At the PW6B95-D3(BJ)//ωB97X-D3(BJ) level, the gas-phase reaction Hf(MeCp)2(CH3)2 + cyclo[OSiH2OSiH2] → Hf(OSiH2OSiH2(cyclo[C(CH3)CHCHCHCH]))(MeCp)(CH3)2 (second reactant: a molecular model of a siloxane ring of two Si; surface modeled: silica) (remark: not checked against measurements) shows a reaction enthalpy at 298 K of -40.2 kJ/mol.
At the r²SCAN level, a free-standing 0.85 nm diameter [2-1-10] nanowire of Ni2Al3 in P-3m1 (17 atoms per repeat, as Al10Ni7, 300 K, current along the wire) (remark: not checked against measurements) shows a ballistic conductance of 3.14 G₀, a ballistic conductance per cross-sectional area of 0.424 ×10¹⁵ S/m², a ratio to the bulk's ballistic conductance per area of 0.745 and a ratio to the bulk's conductivity (at the same constant relaxation time) of 0.270.
According to rev-vdW-DF2, Pt(CO) adsorbed on a PtSi(011) slab (axes b < a < c), Si-terminated and precovered with 5.1 Cl per nm² (slab cell with a surface area of 1.58 nm²) (remark: the surface itself rearranges) has a net Bader charge on the adsorbate of -0.52 e, a work function change on adsorption of 0.09 eV and a highest harmonic wavenumber of the adsorbate of 2031 cm-1.
At the LAK on r2SCAN geometries level, an In atom (bonded to 5 O; 2.85 Å from the defect) at interstitial H (charge +1; as a hydroxyl; nearest metals Ga at 2.3 Å, In at 2.6 Å, In at 2.8 Å, Ga at 3.1 Å and In at 3.2 Å) in a-InGaZnO (In:Ga:Zn = 2:1:1) (remark: such values missed their lab check, which had only other elements; a learned potential made the glass; includes a lasting rearrangement of the glass) shows a quadrupole coupling C_Q of ¹¹⁵In of 288 MHz.
At the r2SCAN+rVV10 on r2SCAN geometries level, Mn dissolved interstitially in a-SiCN:H with 39% H (lowest-energy site per supercell, averaged over supercells) (remark: not checked against measurements; the glass is a bond-switching model) shows a transition level above valence band (+2/0) of 1.07 eV.
At the PBEsol at r2SCAN's lattice level, the Be_Ga–F_i center in wurtzite GaN in P63mc (charge 0, C1 symmetry, local vibrational mode: the highest of 5) (remark: may lie within the host's longitudinal optical band) shows a harmonic wavenumber of 743 cm-1.
According to LAK on r2SCAN geometries, an H atom (neighbours In at 1.79 Å (which has 4 O), Zn at 1.81 Å (4 O); nearest O at 2.48 and 2.73 Å) at an O vacancy holding one H (charge +1; as H on metal; the missing O was bonded to 2 In and 1 Zn; nearest metals Zn at 1.8 Å, In at 2.1 Å, In at 2.6 Å, In at 3.7 Å and Zn at 3.8 Å) in indium zinc oxide (amorphous, 2 In per 1 Zn) (remark: such values missed their lab check, which had only other elements; a learned potential made the glass; includes a lasting rearrangement of the glass) has a quadrupole coupling C_Q of ²H of 0.064 MHz and a field-gradient asymmetry η of 0.34.
According to HSE06 on r2SCAN+rVV10 geometries, P42/nmc tetragonal Hf0.5Zr0.5O2 containing 6.25% tin on the metal sites (0% biaxial strain relative to the polar phase's (111) plane, lowest-energy orientation for this phase, one Hf15Zr15Sn2O64 SQS cell) (remark: the same calculation in r2SCAN+rVV10 missed its lab check) has an energy relative to the polar Pca21 film of 48.3 meV per formula unit.